First-principles data

compound  space group  method  RPA energy of formation ΔE<sub>f</sub> [eV/atom]  RPA atomization energy per atom [eV/atom]
trigonal MgB<sub>3</sub>N<sub>3</sub>Se  No. 147  the RPA on formation and cohesion (on r²SCAN's orbitals)  -1.32  5.68